Simulation summary

1. CdIn2SiN4 in I-42m, at 15 GPa: MACE-MPA-0 (machine-learned potential) lowest zone-center optical phonon frequency (negative if imaginary) 94.71 1/cm
2. NS2O in #2: rVV10 (remark: without LO-TO splitting) highest-frequency Γ mode without LO–TO splitting 1103 1/cm